With PBE0, we obtain for N on O's site next to a vacancy of Al in alpha-Al2O3 [R-3c] (remark: N_O–v_Al(+1) can rearrange into a lower defect; N_O–v_Al can rearrange into a lower defect; v_Al can rearrange into a lower defect) a pairing energy (N_O (q = +1) + V_Al (q = 0) -> (N_O–V_Al) (q = +1), > 0 is attractive) of 4.73 eV.